Simulation summary

BaIr2Sb2 [I4/mmm]; HSE06; theoretical electronic band gap: 0.00 eV
CaBaSiS4 [P21/m]; HSE06; theoretical electronic band gap: 3.67 eV
SrLiNaBr4 [Cm], at 2 GPa; DD-RSH-CAM; theoretical electronic band gap: 7.30 eV
CdPbBr2I2 [C2/m], +2.25% shear strain between [010] and [001]; HISS; theoretical electronic band gap: 3.76 eV